HSE06 predicts that Tc on Hf's site in baddeleyite-type HfO2 (charge -2, spin 1/2, about C1 symmetry, nucleus: O with 3 Hf at 2.08 to 2.12 Å, 2.66 Å from the atom with the most spin) has an isotropic ¹⁷O hyperfine coupling a of -33.2 MHz, an axial ¹⁷O hyperfine coupling b (A∥ = a + 2b) of -5.66 MHz, a quadrupole coupling eQVzz/h of ¹⁷O of 1.55 MHz, a field-gradient asymmetry η of 0.50, a net spin on the atom (in its Voronoi cell) of 0.041 electrons and a net s spin on the atom (in its PAW sphere) of 0.004 electrons.